First-principles data

BEEF-vdW gives Zn₃PbSe₂Te₂ (No. 6) a calculated smallest direct gap of 1.263 eV.

RS-DDH gives Al6P5As (P-4m2) a calculated band gap of 2.11 eV.